DFT results

| Crystal | Space group | Case | Method | Remark | Result |
|---|---|---|---|---|---|
| SiO2/Si(110) | - | interstitial H (charge +1; 3.0 Å into the amorphous SiO2 from the interface; nearest its centre are H at 0.0 Å, O at 1.0 Å and O at 1.8 Å) in a stack | PBEsol on HSE06 geometries | atoms' shifts narrowly missed their lab check; one small model of the interface | defect-induced initial-state O 1s core-level shift for one atom 1.0 Å from the defect center 3.25 eV; defect-induced initial-state O 1s core-level shift for one atom 1.8 Å from the defect center 1.30 eV; defect-induced Si 2p XPS binding energy shift in the initial-state approximation for the one atom of the lower-valued of 2 types located 2.4 Å from the center of the defect 1.36 eV; initial-state Si 2p BE shift due to the defect for the atom with the higher of 2 distinct values 2.4 Å from its center 1.43 eV; defect-induced initial-state O 1s core-level shift for one atom 2.7 Å from the defect center 0.59 eV; initial-state O 1s BE shift due to the defect for the atom with the 3rd highest of 3 distinct values 2.8 Å from its center 0.55 eV |
| amorphous SiO2 slab bearing 4.1 OH per square nanometer of surface | - | band of the bend of CH bonded to two C (the 6th highest in wavenumber of 6 such; one mode per cell) at the reacting site after the step O-H* + SiPh(OMe)3 → O-SiPh(OMe)2* + MeOH, lateral cell size 1.5 nm² | r²SCAN+rVV10 | not checked against measurements; one small patch, and a learned potential made the glass; the product may have lower forms | I_IR per cell (E ⊥ surface) 1.0 km/mol |
| vacuum-separated ZrO2 (100) slab containing 8 cation planes and constructed from the non-centrosymmetric orthorhombic structure (space group Pca2_1) | - | bulk P along [001], H2O surface density of 2 per 26 Å² on each of the two faces | HSE06 on r²SCAN+rVV10 geometries | this method missed its lab check; sensitive to the arrangement of H; the k-mesh can miss a band edge | ionisation energy from the bulk band edge (mean of both faces) 7.04 eV |
| gas-phase reaction SiH2I2 + HCOOH → SiHI2OCHO + H2 | - | - | transition-state theory with Eckart tunneling on PW6B95-D3(BJ)//ωB97X-D3(BJ) | the same calculation in ωB97M-V missed its lab check on rates | log10 of the high-pressure-limit rate constant (cm³ molecule⁻¹ s⁻¹) at 100 °C -27.0; log10 of the high-pressure-limit rate constant (cm³ molecule⁻¹ s⁻¹) at 200 °C -24.6; log10 of the high-pressure-limit rate constant (cm³ molecule⁻¹ s⁻¹) at 300 °C -22.9; log10 of the high-pressure-limit rate constant (cm³ molecule⁻¹ s⁻¹) at 400 °C -21.7 |
| TiN | Fm-3m | Pd on Ti's site, rich limits set by the pure elements or spontaneous vacancies, ignoring other compounds | optB86b-vdW on r²SCAN geometries | not checked against measurements | dissolution energy of Pd from bulk Pd (Ti-rich) 5.29 eV; dissolution energy of Pd from bulk Pd (N-rich) 2.78 eV |
| 4H-SiC(0001), with one H on each top Si atom, after adsorbing 2.0 O per nm² | - | removal of one surface atom as SiO(g), 0.98 nm² cell | rev-vdW-DF2//r²SCAN+rVV10 | not checked against measurements; a rebuilt layer, which a real surface needn't reach; an upper bound; on the hexagonally stacked one of this polytype's two terraces | energy cost of removal at the easiest site found, with any ligands abstracted from the surface 6.58 eV |
| RhCl(PF3)* dissociation into RhCl* and PF3* on N-precovered Rh(111) (6.0 N/nm²) | - | simulation cell of 1.01 nm² in the surface plane | r²SCAN+rVV10//rev-vdW-DF2 | the same calculation in rev-vdW-DF2 missed its lab check on clean surfaces' barriers; the layer has a lower arrangement that the search missed; the slab's lower magnetic state isn't used | reaction barrier measured from the adsorbed reactant 1.07 eV; ΔE_a,app (covered − clean), with gas-phase reference states 1.14 eV |
| fluorinated α-Al2O3(0001) with 15.3×10¹⁴ bridging F/cm², after adsorbing 1.5×10¹⁴ HF/cm² | - | removal of one surface atom as H2O(g), lateral cell area of 1.37 nm² | HSE06//r²SCAN+rVV10 | not checked against measurements; a rebuilt layer, which a real surface needn't reach; an upper bound | energy cost of removal at the easiest site found, with any ligands abstracted from the surface 0.75 eV |
| a-Si3N4 with 4.3 NH2/nm² and 4.3 NH/nm² | - | MoO2Cl2 adsorbed on a full inhibitor layer of pinacolborane (bound by HBpin + H* → BC6H12O2* + H2; 1.7 per nm²), less one molecule per cell,, lateral cell area: 1.16 nm² | rev-vdW-DF2//r²SCAN+rVV10 | not checked against measurements; one patch of a glass that a learned potential made; the slab has a lower form | molecular E_ads, negative for exothermic adsorption -1.28 eV |
| Ce-substituted Pca2₁ ZrO2, 6.25% of cation sites | - | (111) film with ε_xx = ε_yy = +2% in the film plane, one quasirandom Zr30Ce2O64 supercell, monodomain, index 1 for the long axis, index 3 for the polarization direction relative to fluorite | LDA | not checked against measurements | stiffness matrix element C11 333 GPa; stiffness matrix element C22 375 GPa; stiffness matrix element C33 365 GPa; stiffness matrix element C23 125 GPa; stiffness matrix element C13 105 GPa; stiffness matrix element C12 131 GPa |
| amorphous phase of In-Ga-Zn-O with 2:3:1 cation stoichiometry | - | Ga atom (bonded to 4 O; 3.25 Å from the defect) at interstitial H (charge -1; as a hydroxyl; nearest metals Zn at 2.5 Å, Ga at 2.5 Å, Ga at 2.6 Å, Ga at 2.8 Å and Ga at 3.2 Å) | r2SCAN | not checked against measurements; a learned potential made the glass; metals trap two of the electrons, and in HSE06 such forms are almost never as stable as charge +1; without the cell's charged background, about 0.2 eV higher per unit of positive charge; with the core hole its sign may differ | Ga 1s XPS binding energy shift (initial-state approximation) referenced to the mean of all Ga sites in the defect-free film 0.03 eV; change in the atom's initial-state Ga 1s binding energy on introducing the defect 0.21 eV |
| bare W(110) | - | etch step HCl(g) → Cl (on 3 W) + H (on 3 W) (HCl breaking its H-Cl bond), 1.13 nm² cell | r²SCAN+rVV10 | not checked against measurements; no saddle was found | E_a from the initial state of the path 0.00 eV |
| isolated neutral Ga–Se diatomic system | - | lowest electronic state found, classical scattering, repulsive part of the potential, vs. center-of-mass energy | scalar-relativistic LDA | not checked against measurements | momentum transfer cross-section σ_mt at a collision energy of 100 eV 3.74 Å²; momentum transfer cross-section σ_mt at a collision energy of 300 eV 2.37 Å²; momentum transfer cross-section σ_mt at a collision energy of 1000 eV 1.34 Å²; momentum transfer cross-section σ_mt at a collision energy of 3000 eV 0.692 Å² |
| cubic InP (indium phosphide) | F-43m, cubic | substitutional Y on the In sublattice at an anti-phase boundary on (110), with an in-plane translation away from the ideal structure, q = 0 | PBEsol on r²SCAN geometries | not checked against measurements; the reference site may not be converged | ΔE_seg (site adjacent to the fault plane, nearest position, negative = segregation favored) 0.781 eV; minimum segregation energy among sites near the fault, negative if attractive -0.122 eV |
| gas-phase dissociative electron attachment e⁻ + OsMe3 → OsMe2⁻ + CH3 | - | - | ωB97M-V//ωB97X-D3(BJ) | not checked against measurements | thermochemical threshold E_th(0 K) 1.45 eV |
| H/Si(001)-(2×1) (fully covered apart from the reacting sites) | - | band of the umbrella of CH3 bonded to Ge (one mode per cell) at the reacting site after the step SiH3CH3(g) → SiH3* + CH3* (at the two atoms of one dimer (bare Ge and bare Ge)), lateral cell size 2.4 nm² | PBEsol | not checked against measurements; the product may have lower forms | I_IR per cell (E ⊥ surface) 3.1 km/mol |
| the reaction SiH2Cl2* → SiHCl2* + H* on Si-terminated NiSi2(111) | - | - | harmonic transition-state theory on RPBE//rev-vdW-DF2 | the reactant is unbound in this method, so this means little | 200 °C forward rate constant, log10(k/s⁻¹) 6.5; 300 °C forward rate constant, log10(k/s⁻¹) 7.5; 400 °C forward rate constant, log10(k/s⁻¹) 8.1 |
| cubic Nb (niobium) | Im-3m, cubic | point defect Ti_Nb | PBEsol on r²SCAN geometries | not checked against measurements | dissolution energy of Ti, referenced to bulk Ti 0.07 eV |
| Σ3 (11 11 -7)/(-1 -1 17)[1-10] asymmetric tilt grain boundary in fcc Al | - | - | r2SCAN | not checked against measurements | perfect-crystal cleavage energy for the planes of the boundary 2.11 J m-2 |
| the reaction SiBr* → Br* + Si* on Mo(111) | - | - | harmonic transition-state theory on optB88-vdW//rev-vdW-DF2 | the same calculation in rev-vdW-DF2 missed its lab check on barriers; no saddle, as the path falls straight to the products; a reactant or product has no intact minimum | log10 of the site-normalized backward rate constant in s⁻¹ at unit coverages, 300 °C 1.6 |
| amorphous-phase Si2N2O | - | one H2O molecule, in the ring of 6 Si, 3 N and 3 O forming one cell's limiting constriction, whose centre lies 1.4 Å from the nearest atom of the undistorted network, shortest contact 1.47 Å for H···O | r²SCAN+rVV10 | not checked against measurements; a learned potential made the glass; for the intact gas, which may also react with the glass | activation energy for permeation, from the gas phase to the top of the easiest path through the glass 4.40 eV; diffusion activation energy E_D (maximum along the most favourable pathway through the glass, measured from the most stable site) 5.04 eV; zero-point vibrational energy correction to the permeation barrier height 0.16 eV |
| wurtzite zinc oxide | - | point defect Sn_Zn, global-minimum configuration found for each charge state | HSE06 | not checked against measurements | ΔE_f (q = +2, E_F = E_VBM) at a hydrostatic volume change ΔV/V_0 = -1.5% 164 meV; ΔE_f (q = +2, E_F = E_VBM) at a hydrostatic volume change ΔV/V_0 = +1.5% -163 meV; E_form(ε_biax = -2%) − E_form(ε_biax = 0), (001) plane, q = +2, E_F = E_V 321 meV; E_form(ε_biax = +2%) − E_form(ε_biax = 0), (001) plane, q = +2, E_F = E_V -351 meV; change in defect formation energy at -1% strain under uniaxial stress along [100], charge state +2, Fermi level at the VBM 80 meV; change in defect formation energy at +1% strain under uniaxial stress along [100], charge state +2, Fermi level at the VBM -16 meV |
| HBr adsorbed on fluorinated monoclinic HfO2(-111), with 18.3 F per nm² | - | coverage 0.76 per nm², intact | r²SCAN+rVV10 | not checked against measurements; the surface is metastable, as it has a lower form | electronic adsorption energy ΔE_ads, exothermic negative -0.37 eV |
| diffusion of the interstitial H along the Σ3 (111)[1-10] symmetric tilt grain boundary in CsCl-type RuAl | - | - | PBEsol | not checked against measurements | segregation energy referenced to the identical defect in bulk RuAl (negative values favor segregation) -0.10 eV |
| process TiH2F(g) + e⁻ → TiH2(g) + F⁺(g) + 2e⁻ | - | - | r²SCAN-D4//ωB97X-D3(BJ) | not checked against measurements | thermochemical threshold E_th(0 K) 23.90 eV |
| H-covered diamond(111) | - | neutral Sn atom on C's site, 0.88 nm² cell | r²SCAN+rVV10 | includes a rearrangement of the surface; its k-points omit Γ, so the gap may be too wide | calculated gap of the thin slab with its surface states (with Sn in the eighth atomic layer) 2.60 eV |
| MgCu4In | F-43m | - | RPBE + Boltzmann transport | the same calculation in r2SCAN missed its lab check | phonon-limited electrical resistivity at 295 K 9.87 μΩ cm; phonon-limited electrical resistivity at 373 K 12.6 μΩ cm; phonon-limited electrical resistivity at 673 K 22.8 μΩ cm |
| isolated neutral Zn–La diatomic system | - | lowest-lying state found, measured from the free-atom dissociation limit | scalar-relativistic PBE0 | not checked against measurements | pair interaction energy at an interatomic distance of 1.3 Å 49.50 eV; pair interaction energy at an interatomic distance of 1.4 Å 33.68 eV; pair interaction energy at an interatomic distance of 1.5 Å 23.04 eV; pair interaction energy at an interatomic distance of 1.6 Å 15.87 eV; pair interaction energy at an interatomic distance of 1.8 Å 7.668 eV; pair interaction energy at an interatomic distance of 2 Å 3.517 eV |
| gaseous GaH2Cl⁺ | - | doublet, cation of: chlorodihydridogallium | ωB97X-D3(BJ) | - | charge on the Ga atom from Hirshfeld population analysis (HPA) 0.77 e; min. signed Hirshfeld charge on one H atom 0.02 e; maximum H partial atomic charge (Hirshfeld) 0.10 e; charge on the Cl atom from Hirshfeld population analysis (HPA) 0.11 e; Hirshfeld spin population on the Ga atom 0.16; lowest Hirshfeld spin population on a single H atom 0.03 |
| SrTiO3 (perovskite, 8 f.u. cell, 4 Ba in place of Sr) | - | one quasi-random cell, (001) film clamped to the lattice of SrVO3, space group P42mc, pseudocubic axes a ≤ b, single domain at 0 K and fixed strain | PBEsol | the same calculation in r2SCAN+rVV10 missed its lab check; for one orientation of the dopants; the cell is polar, so this may be a frozen ferroelectric's response; omits the quantum motion that keeps real SrTiO3 non-polar | ⟨ε_s⟩ 43.0; static relative permittivity along the film normal 20.9; static ε_r (E ∥ a) 54.0; static dielectric constant along b 54.0; static dielectric tensor component ε_cc 20.9 |
| acid-base equilibrium Bi(OH)2(H2O)4⁺ = Bi(OH)3(H2O)⁰ + 2 H2O + H⁺ in aqueous medium | - | - | ωB97M-V/SMD//B3LYP-D4 with 12 explicit outer waters | this method missed its lab check; the method's mean absolute error on like measurements is 1.6 log units | pK_a at 25 °C 6.7; standard free energy of reaction (ΔG°_r, 25 °C) 38.2 kJ mol⁻¹ |
| aqueous reaction in which HF breaks the Ge-Ge bond of the Ge model cluster GeH2(GeH3)-GeH3 | - | with 3 extra water molecules treated explicitly, 1 mol L⁻¹ etchant, direct pathway involving no adduct | PBE0-D3(BJ)/SMD//B3LYP-D4 | this method missed its lab check | Gibbs free energy of the reactant complex relative to the separated reactants at 25 °C 22.6 kJ mol⁻¹; free energy of activation (ΔG‡) measured from the separate reactants for Ge-Ge bond rupture accompanied by Ge-F bond formation and 4 hydrogen transfers at 25 °C 163.4 kJ mol⁻¹; relative Gibbs energy of the post-reaction complex (25 °C, separated reactants as zero) 51.6 kJ mol⁻¹ |